Simulation summary

| formula | space group | case | functional | remark | result |
|---|---|---|---|---|---|
| (10-10)-oriented ScGaN2 surface | No. 166 | 4.5 Å thick film | DFT-PBEsol | - | electron affinity 3.03 eV |
| (100)-oriented Pd3Cu7 surface | No. 12 | 6.4 Å thick film | hybrid DFT (HSE06) | - | calculated band gap 0.00 eV |
| (001)-oriented HfZr2C3 surface | No. 139 | 13.9 Å thick film | MS-PBEl | doubtful: it includes the strain energy of another functional's geometry | surface energy 1.52 J/m² |
| Mo2Ga2C | P63/mmc | Zn substituting for Mo, 1 in 16 | r2SCAN+D3(BJ)-ATM | - | density of states within about 0.4 eV of the Fermi level 0.352 states/eV per atom |
| Sc4IrCu2Zn | No. 166 | - | DFT (r2SCAN) | - | lattice constant a 4.599 Å; lattice constant c 22.59 Å; density 6.796 g/cm³; mean distance to the nearest neighbour 2.776 Å; shortest distance between two atoms 2.743 Å |
| Hf5SSe9 | No. 8 | isolated sheet, 2 layers thick | HSEsol | - | calculated band gap 1.21 eV |
| Cr2Pd2Ag3Au | Fmmm | - | DFT (r2SCAN) | - | mean distance from Ag to its 12 nearest neighbours 2.840 Å |
| (100)-oriented InAl5As6 surface | No. 5 | 18.3 Å thick film | hybrid DFT (HSE06) | - | calculated smallest direct gap 1.642 eV |
| (100)-oriented SrO3 surface | No. 41 | 14.7 Å thick film | HSE12 | doubtful: it includes the strain energy of another functional's geometry | surface energy 0.49 J/m² |
| (100)-oriented MgTiO3 surface | No. 2 | 10.0 Å thick film | DFT-PBEsol | - | electron affinity 2.09 eV |
| (11-20)-oriented HfTaCN surface | No. 166 | 4.8 Å thick film | HISS | - | work function 3.61 eV |
| Sc2RuCo | Fm-3m | Al substituting for Co, 1 in 8 | DFT-PBEsol | - | density of states within about 0.4 eV of the Fermi level 0.557 states/eV per atom |
| MgZn3Se3Te | R3m | - | DFT-PBEsol | - | calculated band gap 0.69 eV |
| (101)-oriented Cu2ZnBr4 surface | No. 121 | 10.0 Å thick film | DFT-PBEsol | - | surface energy 0.11 J/m² |
| VNiGa | No. 187 | - | MS-PBEl | - | calculated band gap 0.00 eV |
| V2CdBr6 | No. 12 | - | r2SCAN+D3(BJ) | not the ground state; doubtful | hole mass (harmonic mean over directions) 5.195 m_e |
| BeTlCl3 | C2/m | - | r2SCAN+rVV10 | - | hole mass (harmonic mean over directions) 1.551 m_e |
| Cu2GeSe2Te | Imm2 | - | DFT-PBEsol | - | volume 22.7 Å³ per atom |
| BaCaAuO2Cl | No. 10 | - | DFT-PBEsol | - | formation energy -2.12 eV per atom |
| CrWCN | No. 156 | - | DFT-PBEsol | - | elastic Debye temperature 726.0 K |
| (11-20)-oriented InSnSb surface | No. 186 | 6.4 Å thick film | DFT (LDA) | - | work function 4.20 eV |
| V4CuNi3 | No. 42 | - | DFT (r2SCAN) | - | density 7.795 g/cm³; mean distance to the nearest neighbour 2.470 Å; lattice constant a 4.949 Å; lattice constant b 8.351 Å; lattice constant c 9.141 Å; mean distance from Ni to its 12 nearest neighbours 2.551 Å |
| HfTiMoPd | P4mm | (110) surface, 6.8 Å film | r2SCAN+rVV10 | doubtful: it includes the strain energy of another functional's geometry | surface energy 2.44 J/m² |
| CrMn2Ni | No. 123 | point defect W_Cr, 1 out of 8 | optB88-vdW | doubtful: it includes the strain energy of another functional's geometry | substitution energy 0.35 eV |
| Sc4Sb3Se | No. 25 | point defect Te_Se, 1 out of 4 | DFT-PBEsol | - | substitution energy 0.63 eV |
| Ni6SnTe2 | I4mm | (100) surface, 7.5 Å film | HSE12s | - | density of states within about 0.2 eV of the Fermi level 0.442 states/eV per atom |
| Ba6IrO2 | C2/m | Ca substituting for Ba (next to 3 O), 1 in 18 | hybrid DFT (HSE06) | - | substitution energy 0.05 eV |
| TiW2Mo4Al | No. 166 | - | r2SCAN+SOC | - | density of states within about 0.4 eV of the Fermi level 0.753 states/eV per atom |
| (11-20)-oriented Co2Pt2Ni3 surface | No. 166 | 3.9 Å thick film | DFT (r2SCAN) | - | density of states within about 0.2 eV of the Fermi level 0.932 states/eV per atom; largest spin moment on one atom 2.173 μB |
| SrLa2ZrO6 | No. 146 | neutral point defect Sr_La (site 1 of 2), supercell of 70 atoms | mBEEF | - | net spin moment of the cell 0.999 μB; largest spin moment on one atom 0.077 μB |
| Sr2CaLaTe4 | P2/m | - | hybrid DFT (HSE06) | - | volume 35.0 Å³ per atom |
| Cs3RbCa2H8 | Amm2 | - | hybrid DFT (HSE06) | - | hole mass (harmonic mean over directions) 1.196 m_e; energy of mixing from Cs2CaH4 and Rb2CaH4 in the I4/mmm structure 2.336 meV/atom |